First-principles data

Compound & Method & Remark & Formation energy of the Al vacancy [eV] & Formation energy of the Al self-interstitial [eV] \\
\hline
Al lattice self-diffusion & RPBE & the same calculation in r2SCAN missed its lab check & 0.65 & 2.84 \\